Calculated properties

* BeF<sub>2</sub> (beryllium fluoride) in No. 194: r2SCAN density 1.40 g/cm³, energy above competing phases 27 meV/atom, cohesive energy 5.33 eV/atom; vs measured: BeF2 (amorphous, glass): density = 1.99 g/cm³; BeF2 (cristobalite): cohesive energy = 4.94 eV per atom
* tetragonal MnFeAs in P4/nmm: r2SCAN density 7.03 g/cm³, energy above competing phases 4 meV/atom, cohesive energy 3.88 eV/atom, states at Fermi level 0.34 per eV per atom
* TbAgAs2 in P4/nmm: r2SCAN+rVV10 density 8.56 g/cm³, energy above competing phases 22 meV/atom, states at Fermi level 0.18 per eV per atom
* LiRbS in No. 129: r2SCAN density 2.92 g/cm³, energy above competing phases -29 meV/atom, cohesive energy 3.15 eV/atom
* KZnAs in P-6m2: PBE density 3.62 g/cm³, energy above competing phases 8 meV/atom, cohesive energy 2.12 eV/atom
* HSBr in P21: rev-vdW-DF2 density 3.15 g/cm³, energy above competing phases 87 meV/atom
* Cs<sub>2</sub>Pd in No. 62: PBE density 4.44 g/cm³, cohesive energy 1.65 eV/atom
* IrS2 in P-3m1, no spin: r2SCAN+rVV10 density 8.26 g/cm³, cohesive energy 4.97 eV/atom, states at Fermi level 0.442 per eV per atom; vs measured: IrS2 (Pnma): density = 8.43 g/cm³ (298 K), cohesive energy = 4.77 eV per atom
* Ni<sub>5</sub>O<sub>8</sub> in No. 12: r2SCAN+U density 5.69 g/cm³, energy above competing phases 84 meV/atom
* CsPb<sub>5</sub>Pd<sub>3</sub> in No. 191: r2SCAN density 9.12 g/cm³, states at Fermi level 0.85 per eV per atom
* aragonite calcium carbonate in No. 62: r2SCAN+rVV10 density 3.02 g/cm³, energy above competing phases -220 meV/atom, cohesive energy 6.18 eV/atom; vs measured: density = 2.95 g/cm³ (aragonite, from specific gravity); CaCO3 (R-3c): cohesive energy = 2849.3 kJ/mol (298.15 K, enthalpy of atomisation at 298 K)
* Si(OH)4 in I41/a: r2SCAN+rVV10 density 1.72 g/cm³, energy above competing phases 58 meV/atom, cohesive energy 4.51 eV/atom
* Ba<sub>5</sub>Ga<sub>5</sub>Pt in No. 187: r2SCAN density 6.32 g/cm³, cohesive energy 3.24 eV/atom, states at Fermi level 0.56 per eV per atom
* Be<sub>4</sub>Na<sub>2</sub>P<sub>2</sub>Si in No. 139: r2SCAN+rVV10 density 2.19 g/cm³, energy above competing phases 101 meV/atom, cohesive energy 3.59 eV/atom
* Cs2TlGaF6 in P-3m1: r2SCAN density 4.56 g/cm³, energy above competing phases 56 meV/atom, cohesive energy 3.92 eV/atom
* α-PbO2-type manganese(II) fluoride: r2SCAN+U density 3.99 g/cm³; vs measured: density = 3.99 g/cm³ (orthorhombic high-pressure phase (II), X-ray density, X-ray diffraction)
* LiSe<sub>2</sub>Y in No. 141: r2SCAN density 4.51 g/cm³, cohesive energy 4.63 eV/atom
* LaLiSn<sub>2</sub> in No. 63: r2SCAN density 6.28 g/cm³, energy above competing phases -19 meV/atom, cohesive energy 3.72 eV/atom, states at Fermi level 0.26 per eV per atom
* KPt2As2 in I4/mmm, no spin: r2SCAN density 9.64 g/cm³, cohesive energy 4.03 eV/atom, states at Fermi level 0.66 per eV per atom
* Ni<sub>2</sub>Si<sub>2</sub>Y in No. 139: PBE density 5.79 g/cm³, cohesive energy 5.43 eV/atom, states at Fermi level 0.64 per eV per atom
* La<sub>5</sub>Pb<sub>3</sub>Sb in No. 193: r2SCAN density 7.73 g/cm³, energy above competing phases 76 meV/atom, cohesive energy 4.33 eV/atom, states at Fermi level 0.29 per eV per atom
* AlMgO<sub>4</sub>Sc in No. 160: r2SCAN density 3.54 g/cm³, energy above competing phases 54 meV/atom, cohesive energy 6.33 eV/atom
* Cr<sub>2</sub>Se<sub>6</sub>V<sub>3</sub> in No. 146: r2SCAN density 5.78 g/cm³, energy above competing phases 9 meV/atom, cohesive energy 4.25 eV/atom
* Ca2BN2Cl in Pnma: r2SCAN density 2.52 g/cm³, energy above competing phases -51 meV/atom, cohesive energy 5.30 eV/atom; vs measured: Ca2BN2Cl (orthorhombic): density = 2.5 g/cm³ (from X-ray cell)